We ran PBEsol on fcc Ga and found that its density of states N(E) averaged over approximately EF ± 0.2 eV is 0.397 states/eV per atom, its average Fermi velocity is 15.86 10⁵ m/s and its energy per atom referenced to the Pa-3 structure is -26.27 meV/atom.
When WCo3Si5 [No. 119] (-0.8% biaxial strain in the (001) plane) is calculated with PBEsol, the density of states N(E) averaged over approximately EF ± 0.2 eV is 0.275 states/eV per atom, the strain energy per atom is 1.543 meV/atom and the average in-plane stress (tensile positive) is -2.425 GPa.
We ran r2SCAN on ScPt5As [No. 123] (on the lattice of ScPt5P) and found that its density of states N(E) averaged over approximately EF ± 0.2 eV is 0.187 states/eV per atom, its VRH shear modulus G is 93.35 GPa, its Young's modulus E in the Hill approximation is 249.8 GPa, its elastic constant C11 is 361.7 GPa, its elastic constant C12 is 212.1 GPa and its elastic constant C13 is 201.2 GPa.
When MoFe2Pt3 [No. 123] (-2.4% biaxial strain in the (001) plane) is calculated with PBEsol, the density of states N(E) averaged over approximately EF ± 0.2 eV is 0.703 states/eV per atom, the electron spin polarization in an energy window around EF is -4.82 %, the largest local magnetic moment (spin contribution) is 2.801 Bohr magnetons and the average in-plane stress (tensile positive) is -11.25 GPa.